{"formula": "Ag7GeO4", "sg": "F-43m", "xc": "r²SCAN", "density [g/cm³]": 6.74, "cohesive energy [eV/atom]": 3.28, "states at Fermi level [per eV per atom]": 0.572}
{"formula": "Br7SbSe2", "sg": "P21/m", "xc": "r2SCAN+D4", "energy of formation [eV/atom]": -0.25}
{"formula": "Al2BaGe2", "sg": "Pnma", "xc": "r²SCAN", "density [g/cm³]": 4.64, "energy above competing phases [meV/atom]": -116, "cohesive energy [eV/atom]": 3.89, "states at Fermi level [per eV per atom]": 0.05}
{"formula": "BaRh2SbSn", "sg": "I4mm", "xc": "r²SCAN", "volume [Å³/atom]": 24.5}
{"formula": "spinel sodium tungstate", "xc": "HSE", "computed band gap [eV]": 6.71}
{"formula": "Li4CoPtO6", "sg": "C2", "xc": "r2SCAN+U", "density [g/cm³]": 6.08, "energy above competing phases [meV/atom]": 3}
{"formula": "TlCu3S2", "sg": "P-42m", "xc": "HSE", "net moment [μB/atom]": 0.00}
{"formula": "CeCs2I6Sr", "sg": "C2/m", "xc": "r2SCAN+U", "energy of formation [eV/atom]": -1.74}